DFT results

BaAg₂ (No. 191) was studied in r2SCAN, where its ΔE_f equals -0.28 eV/atom.
Within r2SCAN, W₂O₅ (No. 65) is found to have a ΔE_f of -2.18 eV/atom. In the lab, W2O5 (phase not stated) shows a formation enthalpy of -337.9 kcal/mol (298 K).
Within r2SCAN, Pd₄Cu₅Si (No. 2) is found to have a ΔE_f of -0.25 eV/atom.
eta-carbide-type W₃Fe₃N was studied in r2SCAN, where its ΔE_f equals -0.05 eV/atom.
Within r2SCAN, Ce₂NiRu (No. 14) is found to have a ΔE_f of -0.33 eV/atom.
Cd2Ga2O5 (R3m) was studied in r2SCAN, where its ΔE_f equals -1.54 eV/atom.
CsV₄S₈ (No. 5) was studied in r2SCAN, where its ΔE_f equals -1.18 eV/atom.
LaPtSi (No. 198) was studied in r2SCAN, where its ΔE_f equals -1.25 eV/atom.
Pb2Y2O7 (Fd-3m) was studied in r2SCAN, where its ΔE_f equals -2.32 eV/atom.
Ca₂Y₃Te₆ (No. 12) was studied in r2SCAN+rVV10, where its ΔE_f equals -1.77 eV/atom.
Nb2RuB2 (P4/mnc) was studied in r2SCAN, where its ΔE_f equals -0.69 eV/atom.
Ta₄GeB (No. 125) was studied in r2SCAN, where its ΔE_f equals -0.43 eV/atom.